{"formula": "second intermediate in the aqueous cleavage of the W-O bond of WO2(OH)-OWO2OH (a cluster model of WO3) by two HF", "case": "3 further explicit waters, etchant at 1 mol/L, its parts already together, a path on which the metal first binds the new group; at this point: with the bond whole and a new group other than water on the metal", "xc": "ωB97M-V/SMD//B3LYP-D4", "Wiberg bond index (WBI) for the W-O bond to the departing group": 0.27}